r²SCAN+rVV10 predicts that Ag2WTe4 (I-42m) has a net magnetization of 0.00 Bohr magnetons per atom.

r2SCAN gives BiCa9Li2Ni4O32Si8 (P1) (remark: the magnetic order is undecided) a net magnetization of 0.12 Bohr magnetons per atom.

r2SCAN gives Bi9O16V (P4/n) a net magnetization of 0.00 Bohr magnetons per atom.

HSE06 gives Na5Mo2O8(OH)·H2O (P21/m) a net magnetization of 0.00 Bohr magnetons per atom.

r2SCAN predicts that uranium trialuminide (P6_3/mmc) has a net magnetization of 0.00 Bohr magnetons per atom.

r2SCAN gives CoO3Sc (Ibca) a net magnetization of 0.00 Bohr magnetons per atom.

r2SCAN gives Rh3Sr2 (Cmce) (remark: the magnetic order is undecided) a net magnetization of 0.06 Bohr magnetons per atom.

r2SCAN predicts that CsO8Pd2Rh2 (Cmcm) (remark: the magnetic order is undecided) has a net magnetization of 0.08 Bohr magnetons per atom.